DFT results

At the DFT-r2SCAN level, Fe2OCl4 (P-1) shows a calculated least direct gap of 1.82 eV.